* 3C-SiC in F-43m, Re_Si, charge +1, 2 unpaired electrons, no free-carrier scattering, 1e20 defects/cm³: r2SCAN + T-matrix and Boltzmann transport (remark: this method missed its lab check on dopants that give free carriers; the defect's scattering is probably a little low; leaves out scattering by the defect's spin or reorientation) reduction of the lattice thermal conductivity at 300 K 66 %, added thermal resistivity at 300 K 3.9 m K/kW